{"compound": "MoSCl3", "space_group": "P-1", "method": "r²SCAN+rVV10", "largest local spin magnetic moment μ_spin [μB]": 0.762}